First-principles data

Mo7W (R-3m), V_Mo^0 (site 1 of 3), molybdenum-rich, 32 atoms/cell by HSE (remark: doubtful: it includes the strain energy of another functional's geometry) => E_f 3.8 eV
CoFeMnNi2Pd2Pt5 (Pm) by GGA-PBEsol => mean atomic volume 13 Å³/atom
MgTm (Pm-3m) by GGA-PBEsol => magnetic moment 0.6 μ_B/atom
ZrCo2BSi (I4mm), Pd substituting for Co, 1 in 10 by SOGGA => energy of substitution 0.5 eV
Ca2AlBiO6 (P21/c) by HSE => separation of the closest pair of atoms 1.929 Å
SnAsTe3 (R3m) by PET-MAD-S 1.6 (machine-learned potential) (remark: doubtful: it includes the strain energy of another functional's geometry) => enthalpy of formation -0.1 eV/atom
CoPd(0001) (R-3m), 8.4 Å thick layer by GGA-PBEsol => E_vac − EF 5.1 eV
BiLa6Sb3Te2 (P-1), Ba_La (next to 1 Bi, 3 Sb and 2 Te), sublattice concentration 1/18 by HSE => energy of substitution 0.4 eV
Cs2I4Mg(100) (I4/mmm), 8.7 Å thick layer by r²SCAN => VBM depth below vacuum 5.2 eV
As2O6Ra(10-11) (P-31m), 10.4 Å thick layer by GGA-PBEsol (remark: doubtful: the cell isn't fully relaxed) => computed minimum direct band gap 2.939 eV
KTlCdSnTe4 (I222) by GGA-PBEsol => orientationally averaged effective hole mass (harmonic average) 0.599 m₀, VRH shear modulus G 13.53 GPa, VRH Young's modulus 33.85 GPa, Poisson's ratio νH in the Hill approximation 0.251, longitudinal acoustic velocity (polycrystalline average) 2.521 km/s
Au3NaTe4Ti (P-43m), Se_Te, 12.5% Se doping by TPSSh => computed widest band gap in the vicinity of the Fermi level 1.161 eV, computed energy of the lowest unoccupied state relative to the highest occupied state 1.161 eV
RuPd3Si2Ge2 (Pm) by vdW-DF-cx => enthalpy of formation -0.4 eV/atom
PtRh2V (Ama2), Vac_Rh^0 (next to 4 Pt, 4 Rh and 4 V), supercell size: 32 atoms, reference: pure elements by HSE (remark: doubtful: it includes the strain energy of another functional's geometry) => E_f 2.2 eV
Ge4PbSi3Sn8 (Pm) by PET-OMat-S (machine-learned potential) => bulk modulus B 43 GPa
Ba4Pd2Pt (I-42d), V_Pd^0, cell size N_atoms = 28 by GGA-PBEsol => density of states N(E) averaged over approximately EF ± 0.4 eV 0.560 states/eV per atom
Nb5Ta2 (C2/m), Mo_Nb (next to 9 Nb and 5 Ta), sublattice concentration 1/20 by r²SCAN+SOC (remark: doubtful: it includes the strain energy of another functional's geometry) => energy of substitution -0.2 eV
CaPd2Sn(001) (Pmmn), 10.6 Å thick layer by r²SCAN => γ_surf 0.6 J m-2
AgAu8 (I4/mmm) by HSE => computed VBM–CBM gap 0.0 eV
CaMo2O6 (C2/m) by r²SCAN => mass per unit volume 3.929 g cm⁻³, average nearest-neighbor distance 1.881 Å, cell length a 10.46 Å, cell parameter along the b axis 3.874 Å, lattice parameter c 7.138 Å, lattice parameter β (conventional cell) 106.6 degrees
Ti2InN (R-3m) by HSEsol => density of states N(E) averaged over approximately EF ± 0.4 eV 0.356 states/eV per atom
cubic yttrium oxide (Ia-3), Se_O, sublattice concentration 1/24 by vdW-DF-C09 => computed widest band gap in the vicinity of the Fermi level 3.087 eV, computed energy of the lowest unoccupied state relative to the highest occupied state 3.087 eV; vs observed: undoped Y2O3 (cubic, Ia-3): band gap 5.6 eV
InPt2Y2(100) (P4/mbm), 11.5 Å thick layer by r²SCAN+SOC => E_vac − EF 3.1 eV
CrFCl2 (Immm) by r²SCAN+rVV10 => maximum atom-resolved spin moment 2.520 Bohr magnetons
CuPd2Ta(110) (P4/mmm), 8.0 Å thick layer by HSE (remark: doubtful) => density of states N(E) averaged over approximately EF ± 0.2 eV 0.555 states/eV per atom
AlS3Si (P-31m) by HSE06+D3 => bulk modulus B 35 GPa
SnTa3 (P4/mmm) by r²SCAN => density of states N(E) averaged over approximately EF ± 0.4 eV 0.653 states/eV per atom
GaN4ScY2 (C2/m), H_i^0, supercell size: 32 atoms, reference: pure elements by r²SCAN+D3(BJ) (remark: doubtful: it includes the strain energy of another functional's geometry) => E_f 0.3 eV
Al5MnPd4 (P4/mmm) by GGA-PBEsol => cell length a 3.007 Å, lattice parameter c 15.12 Å, mass per unit volume 7.475 g cm⁻³, average nearest-neighbor distance 2.589 Å, separation of the closest pair of atoms 2.523 Å
Ba3Hf2MoO9 (P-3m1), neutral O vacancy (next to 1 Hf and 1 Mo), 30-atom cell by HSE => density of states N(E) averaged over approximately EF ± 0.4 eV 0.059 states/eV per atom, degree of spin polarisation around EF 99.72 %, net spin magnetic moment per cell 6 Bohr magnetons, maximum atom-resolved spin moment 1.716 Bohr magnetons
Cu4P2Y(001) (P42/mnm), 9.4 Å thick layer by HSE (remark: doubtful: it includes the strain energy of another functional's geometry) => γ_surf 1.3 J m-2
CHf3N4Zr2 (C2/m), N_i^0, cell size N_atoms = 30 by GGA-PBEsol => maximum host-atom displacement 0.573 Å